Within DFT-r2SCAN, Mo substituting for Co in Heusler Co2MnGa (Fm-3m) (1 in 16) (remark: doubtful) is found to have an a of 5.721 Å, an average distance from the dopant site to its 8 nearest neighbors of 2.555 Å and a lattice volume change on a per-atom basis of 2.302 %. Within DFT-HSE06, tetragonal scheelite BVO is found to have a theoretical max. energy gap near EF of 3.224 eV and a theoretical occupied-unoccupied gap of 3.224 eV. Within DFT (LDA), a (101)-oriented slab of NbIr (thickness ≈ 9 Å) is found to have an electronic DOS in a window of about ±0.2 eV centered on the Fermi energy of 0.882 states/eV per atom. Within DFT-HSE06, a titanium-on-manganese substitution in manganese aluminum (Pm-3m, cubic) (on 1 of 16 sublattice sites) (remark: doubtful) is found to have a total magnetic moment per cell of 57.48 Bohr magnetons. Within DFT-PBEsol, the (10-11) surface of Pd4Cu3Al2 (P-3m1) (9.9 Å film) is found to have a surface formation energy of 2.11 J/m^2. Within N12-SX, silicon(010) (P2_1/m, monoclinic) (H-capped slab of thickness 7.7 Å) is found to have an ionisation energy of 5.48 eV. SrAuCuSi2(100) (I-4m2, tetragonal) (slab thickness = 4.2 Å) was studied in DFT-PBEsol, where its surface formation energy equals 1.07 J/m^2. The (11-20) surface of Co5Cu2 (R-3m) (3.7 Å film) was studied in SevenNet-l3i5 (machine-learned potential), where its surface formation energy equals 2.23 J/m^2. Within PET-OMat-S (machine-learned potential), InSnSe3 (P-1) is found to have a compression modulus of 21 GPa. Within r2SCAN+SOC, MgAgCu2(100) (I4/mmm, tetragonal) (slab thickness = 3.8 Å) is found to have a theoretical band gap of 0.00 eV. Within DFT-PBEsol, a silicon-on-carbon substitution (site 1 of 2) in Ta3Nb4C2N5 (P3m1, trigonal) (doped with 25% silicon) is found to have an electronic DOS in a window of about ±0.4 eV centered on the Fermi energy of 0.377 states/eV per atom. AuAgIn4 (P4/mmm, tetragonal) was studied in r2SCAN+SOC, where its electronic DOS in a window of about ±0.2 eV centered on the Fermi energy equals 0.338 states/eV per atom. Within TM, MoPd2Au2 (P-3m1, trigonal) is found to have an electronic DOS in a window of about ±0.4 eV centered on the Fermi energy of 0.726 states/eV per atom. Within DFT-r2SCAN, a neutral arsenic antisite on the indium site (site 4 of 4) in In4Al2P3As3 (P3m1, trigonal) (48-atom supercell) is found to have an average displacement of first-nearest-neighbor atoms away from the defect site of 0.010 Å and a maximum host-atom displacement Δr_max of 0.076 Å. Hf3Zr7Ga3Sb3 (P-62m, hexagonal) was studied in HSEsol, where its electronic DOS in a window of about ±0.4 eV centered on the Fermi energy equals 0.434 states/eV per atom. Mg2In7(0001) (P-31m, trigonal) (slab thickness = 14.4 Å) was studied in DFT-r2SCAN, where its WF equals 4.13 eV. ScZrRuFe(110) (F-43m, cubic) (slab thickness = 4.5 Å) was studied in DFT-r2SCAN (remark: doubtful: it includes the strain energy of another functional's geometry), where its surface formation energy equals 1.80 J/m^2. A neutral aluminum vacancy (next to 8 Al and 4 Mo) in TiMoAl4 (I-4m2, tetragonal) (48-atom supercell, referenced to the pure elements) was studied in DFT-HSE06 (remark: doubtful: it includes the strain energy of another functional's geometry), where its E_f equals 1.49 eV. Within MACE-MPA-0 (machine-learned potential), a neutral In vacancy in RuIn2BiO8 (Cmmm) (24-atom cell, from the pure elements) is found to have an E_f of 6.41 eV. Y2Sc6AlGaN10 (C2) was studied in DFT-PBEsol (remark: doubtful: the gap is so narrow that the bands may be inverted), where its electron effective mass equals 0.26 m_0. perovskite LaNiO3 (R-3c, rhombohedral) was studied in PBEsol+DMFT, where its largest screened d-shell local moment in the paramagnetic phase equals 0.584 Bohr magnetons and its largest unscreened (instantaneous) d-shell local moment equals 1.357 Bohr magnetons. Within HSE12s, a two-dimensional structure of SbSe2 (C2/m, monoclinic) (4-layer slab) is found to have an electron affinity (EA) of 3.88 eV. Within PET-OMat-S (machine-learned potential), Y5Au4Al (P4/mmm) is found to have an elastic stiffness coefficient c44 of 33.64 GPa, a polycrystalline Poisson's ratio ν (Hill average) of 0.340, an aggregate compressional wave velocity VP of 3.557 km s⁻¹, a transverse wave speed cT in a polycrystalline solid of 1.752 km s⁻¹ and a Debye temperature (elastic) of 204.7 K. chromium antimony trisulfide(001) (Pnma, orthorhombic) (slab thickness = 6.3 Å) was studied in mBEEF, where its maximum local spin moment equals 3.122 Bohr magnetons. VAl12 (Im-3, cubic) was studied in DFT-r2SCAN, where its electronic DOS in a window of about ±0.4 eV centered on the Fermi energy equals 0.492 states/eV per atom. Within DFT-r2SCAN, Sc2RhZn(110) (Fm-3m, cubic) (slab thickness = 9.2 Å) is found to have an electronic DOS in a window of about ±0.2 eV centered on the Fermi energy of 0.829 states/eV per atom. Within optPBE-vdW, Cs2KRbTe2Se4 (Cm, monoclinic) is found to have an electron effective mass of 0.62 m_0. Within DFT-HSE06, TiFePd4 (Cmmm, orthorhombic) is found to have an electronic DOS in a window of about ±0.4 eV centered on the Fermi energy of 0.398 states/eV per atom, an electron spin polarization in an energy window around EF of -31.26 % and a maximum local spin moment of 3.457 Bohr magnetons. Zr2B (C2/m, monoclinic) was studied in SevenNet-l3i5 (machine-learned potential), where its heat of formation equals -0.46 eV/atom. CuIr3In8 (Pm-3m) was studied in DFT-r2SCAN, where its heat of formation equals -0.23 eV/atom. The (001) surface of InGa2AlSe6 (C2/c) (9.8 Å film) was studied in DFT (LDA) (remark: doubtful: it includes the strain energy of another functional's geometry), where its surface formation energy equals 0.43 J/m^2. A neutral aluminum vacancy (site 2 of 3) in InAl3P2As2 (Pm, monoclinic) (32-atom supercell, referenced to the pure elements) was studied in MS0 (remark: doubtful: it includes the strain energy of another functional's geometry), where its E_f equals 3.96 eV.